First-principles data

## Ga₂SbAs (Cmmm)
DFT (LDA) results
calculated band gap: 0.00 eV
lab value: GaAs0.5Sb0.5 (alloy, F-43m): band gap 0.81 eV

## Nb5Pt4Cu (P4/mmm), (110) surface, 7.9 Å film
hybrid DFT (HSE06) results
remark: doubtful: it includes the strain energy of another functional's geometry
surface energy: 2.54 J/m²

## PuIr₃B₂ (P6/mmm)
DFT-PBEsol results
lattice constant a: 5.619 Å
lattice constant c: 2.892 Å

## CsCrTe₂(112̄0) (R3̄m), 6.2 Å thick film
r²SCAN+rVV10 results
remark: doubtful: it includes the strain energy of another functional's geometry
surface energy: 0.45 J/m²